Computed values

[DFT-r2SCAN] fluorite calcium fluoride, O_F–Y_Ca complex (remark: the host may rearrange around O_F–Y_Ca(-2)): (2-/0) charge transition level above the VBM = 8.21 eV
[DFT-HSE06] monoclinic GaBa2GeN (space group No. 11), V_N defect (remark: further charges may be stable): (0/+) charge transition level above the VBM = 0.38 eV, (0/+) charge transition level below the CBM = 0.00 eV
[DFT-HSE06] hexagonal silver cobalt oxide (space group No. 194), Ni_Co defect: (0/+) charge transition level above the VBM = 0.40 eV, (0/+) charge transition level below the CBM = 2.36 eV, (-/0) charge transition level above the VBM = 1.38 eV, (-/0) charge transition level below the CBM = 1.38 eV
[PBE0] wurtzite aluminum nitride (space group No. 186), Sc_Al–Y_Al complex: (0/+) charge transition level above the VBM = 0.47 eV, (-/0) charge transition level above the VBM = 5.75 eV
[DFT-HSE06] orthorhombic AgRbSe4 (space group No. 19), H_i defect (remark: further charges may be stable): (-/+) charge transition level above the VBM = 0.84 eV, (-/+) charge transition level below the CBM = 1.11 eV
[DFT-r2SCAN] wurtzite zinc oxide, Cu_Zn–Li_i complex: (0/+) charge transition level above the VBM = 0.61 eV
[DFT-HSE06] wolframite-type indium vanadate, Vac_V defect (remark: further charges may be stable): (2+/3+) charge transition level above the VBM = 0.62 eV, (2+/3+) charge transition level below the CBM = 2.42 eV, (+/2+) charge transition level above the VBM = 1.10 eV, (+/2+) charge transition level below the CBM = 1.93 eV, (0/+) charge transition level above the VBM = 1.43 eV, (0/+) charge transition level below the CBM = 1.61 eV
[r²SCAN+rVV10 with HSE06 band edges] YBiSe3 (space group P21/m), Zr on Y's site: (0/+) charge transition level above the VBM = 1.76 eV, (0/+) charge transition level below the CBM = 0.16 eV